CaAu4Al4 (space group P42/nmc, tetragonal) was studied in r²SCAN, where its electronic density of states at the Fermi level N(E_F) equals 0.32 per eV per atom.
LaPdAl (space group P-62m) was studied in r²SCAN, where its electronic density of states at the Fermi level N(E_F) equals 0.68 per eV per atom.
BaInGa (space group P4/nmm, tetragonal) was studied in r²SCAN, where its electronic density of states at the Fermi level N(E_F) equals 0.15 per eV per atom.
Within r²SCAN, Ba2CaZn3Ge4 (space group P-4m2, tetragonal) is found to have an electronic density of states at the Fermi level N(E_F) of 0.34 per eV per atom.
La4C5Cl2 (space group C2/m, monoclinic) was studied in r²SCAN, where its electronic density of states at the Fermi level N(E_F) equals 0.36 per eV per atom.
Within r2SCAN+rVV10, barium tritelluride (space group Pmm2, orthorhombic) is found to have an electronic density of states at the Fermi level N(E_F) of 0.18 per eV per atom.
Within r²SCAN, Ca2AgSn2 (space group P4/mbm, tetragonal) is found to have an electronic density of states at the Fermi level N(E_F) of 0.33 per eV per atom.
Within r2SCAN+U, CuFe(PO4)2 (space group P1) is found to have an electronic density of states at the Fermi level N(E_F) of 0.14 per eV per atom.
LuRhIn5 (space group P4/mmm) was studied in r²SCAN, where its electronic density of states at the Fermi level N(E_F) equals 0.31 per eV per atom.
WCrMn (space group Imma) was studied in r²SCAN, where its electronic density of states at the Fermi level N(E_F) equals 0.98 per eV per atom.
TiWMn2 (space group Fm-3m) was studied in r²SCAN, where its electronic density of states at the Fermi level N(E_F) equals 0.25 per eV per atom.
Sr2LaNi4Ga2 (space group C2/m, monoclinic) was studied in r²SCAN, where its electronic density of states at the Fermi level N(E_F) equals 0.59 per eV per atom.